Computed values

With PET-MAD-S 1.6 (machine-learned potential), we obtain for HfWCSi [R3m] (-0.8% biaxial strain in the (0001) plane) a strain-induced change in total energy of 1.674 meV per atom and a mean biaxial stress (tension positive) of -2.370 GPa.
With PBE, we obtain for hexagonal indium nitride ((0001) biaxial strain, ε = -0.75%) a strain-induced change in total energy of 1.323 meV per atom and a mean biaxial stress (tension positive) of -1.778 GPa.
With PET-MAD-S 1.6 (machine-learned potential), we obtain for zinc-blende InP [F-43m] (+0.75% uniaxial strain along [110]) a strain-induced change in total energy of 0.247 meV per atom and a σ (uniaxial, tension positive) of 0.510 GPa.
With PET-OMAD-S (machine-learned potential), we obtain for NaBaTiBiO6 [F-43m] (-2% uniaxial strain along [001]) a strain-induced change in total energy of 4.321 meV per atom and a σ (uniaxial, tension positive) of -5.415 GPa.
With RPBE, we obtain for Zn2SeTe [P-4m2] ((100) biaxial strain, ε = -0.5%) a strain-induced change in total energy of 0.547 meV per atom and a mean biaxial stress (tension positive) of -0.456 GPa.
Calculations on tetragonal barium titanate (uniaxial strain ∥ [100]: -1%) with PBEsol yield a strain-induced change in total energy of 0.942 meV per atom and a σ (uniaxial, tension positive) of -2.392 GPa.
Calculations on Pb2STe [R-3m] ((11-20) biaxial strain, ε = -0.5%) with optB88-vdW yield a strain-induced change in total energy of 0.413 meV per atom and a mean biaxial stress (tension positive) of -0.414 GPa.
Calculations on GeSi3O8 [C2/m] (+1% biaxial strain in the (010) plane) with PET-MAD-S 1.6 (machine-learned potential) yield a strain-induced change in total energy of 2.347 meV per atom and a mean biaxial stress (tension positive) of 4.470 GPa.
With CHGNet 0.3.0 (machine-learned potential), we obtain for HfTa3 [Cmmm] (uniaxial strain ∥ [001]: -1.5%) a strain-induced change in total energy of 1.074 meV per atom and a σ (uniaxial, tension positive) of -1.147 GPa.
With PBEsol, we obtain for Al3P2As [Imm2] (under uniaxial strain of -2.25% in the [001] direction, other dimensions fixed) a strain-induced change in total energy of 4.195 meV per atom and a σ (uniaxial, tension positive) of -2.754 GPa.
Calculations on Hf3Zr2O10 [I4/mmm] (+1.5% biaxial strain in the (001) plane) with PBEsol yield a strain-induced change in total energy of 8.950 meV per atom and a mean biaxial stress (tension positive) of 9.171 GPa.
Calculations on Ni3In2Sb2 [C2/m] (+1.5% shear, axes [100] and [010]) with PET-OMAD-S (machine-learned potential) yield a strain-induced change in total energy of 0.428 meV per atom and a shear component of the stress tensor of 0.518 GPa.
Calculations on Pb2CdSeTe2 [I4mm] ((001) biaxial strain, ε = +3%) with PET-MAD-S 1.6 (machine-learned potential) yield a strain-induced change in total energy of 15.47 meV per atom and a mean biaxial stress (tension positive) of 2.445 GPa.
With MACE-MPA-0 (machine-learned potential), we obtain for PdNiGe2 [Pmn21] (uniaxial strain ∥ [001]: +0.5%) a strain-induced change in total energy of 0.093 meV per atom and a σ (uniaxial, tension positive) of 0.399 GPa.
Calculations on Ga6P3As2Sb [Cm] (+2% biaxial strain in the (010) plane) with MACE-MPA-0+D3(BJ) (machine-learned potential) yield a strain-induced change in total energy of 7.678 meV per atom and a mean biaxial stress (tension positive) of 2.695 GPa.
Calculations on a 2D sheet of WMoS4 (ΔL/L0 = +1.5% along the in-plane direction orthogonal to a shortest lattice vector, other dimensions clamped) with PET-OMAD-S (machine-learned potential) yield a strain-induced change in total energy of 2.688 meV per atom and an in-plane uniaxial stress (+ tensile, − compressive) of 2.007 N/m.
With PBE+D3(BJ), we obtain for Mo2S2SeTe [P3m1] (uniaxial strain ∥ [11-20]: -1%) a strain-induced change in total energy of 1.264 meV per atom and a σ (uniaxial, tension positive) of -1.940 GPa.
With MACE-MPA-0 (machine-learned potential), we obtain for a 2D sheet of Sb2SeTe2 (-1% uniaxial strain along the shortest lattice vector) a strain-induced change in total energy of 0.404 meV per atom and an in-plane uniaxial stress (+ tensile, − compressive) of -0.410 N/m.
With PET-OMAD-S (machine-learned potential), we obtain for HfZr2N3 [P-3m1] (uniaxial strain ∥ [11-20]: -2.4%) a strain-induced change in total energy of 6.663 meV per atom and a σ (uniaxial, tension positive) of -7.715 GPa.
With PET-OMat-S (machine-learned potential), we obtain for Si2GeSn [P3m1] (uniaxial strain ∥ [11-20]: -3%) a strain-induced change in total energy of 7.225 meV per atom and a σ (uniaxial, tension positive) of -3.099 GPa.
With PBE, we obtain for 2H-copper gallium oxide ((0001) biaxial strain, ε = -0.5%) a strain-induced change in total energy of 0.580 meV per atom and a mean biaxial stress (tension positive) of -1.335 GPa.
Calculations on hexagonal antiperovskite NaBa3N ((10-10) biaxial strain, ε = -2%) with PET-OMat-S (machine-learned potential) yield a strain-induced change in total energy of 2.918 meV per atom and a mean biaxial stress (tension positive) of -0.588 GPa.
Calculations on delafossite CuInO2 [R-3m] (-1.6% biaxial strain in the (10-10) plane) with PBE yield a strain-induced change in total energy of 6.015 meV per atom and a mean biaxial stress (tension positive) of -4.122 GPa.
With AM05, we obtain for SnGeSi10 [Cm] ((100) biaxial strain, ε = -3%) a strain-induced change in total energy of 24.86 meV per atom and a mean biaxial stress (tension positive) of -6.404 GPa.